First-principles data

- AsP7S12 [No. 1]: HISS+SOC (remark: doubtful: it includes the strain energy of another functional's geometry) enthalpy of mixing ΔH_mix from the P21/c end members As2S3 and P2S3 -1.100 meV/atom
- Ti2Ni2Pd [No. 12]: AM05 (remark: doubtful: it includes the strain energy of another functional's geometry) formation energy from the elements -0.42 eV atom⁻¹
- Rb2BeCdAs2 [No. 115]: DFT-PBEsol volume 26.1 A^3/atom
- PdInBi [No. 186]: WC average DOS within approximately ±0.2 eV of the Fermi level 0.509 states/eV per atom
- monoclinic WP2: DFT (r2SCAN) formation energy from the elements -0.39 eV atom⁻¹
- A15 V3Ir, (111) biaxial strain, ε = +3.6%: hybrid DFT (HSE06) average DOS within approximately ±0.2 eV of the Fermi level 0.392 states/eV per atom, strain energy per atom 46.23 meV/atom, average in-plane stress (tensile positive) 14.51 GPa
- Ag2BiAsO6 [No. 5]: DFT (r2SCAN) formation energy from the elements -0.80 eV atom⁻¹
- Ba3AlO [No. 221]: DFT (LDA) minimum optical phonon frequency ω_min at the Γ point (imaginary modes negative) 26.73 cm⁻¹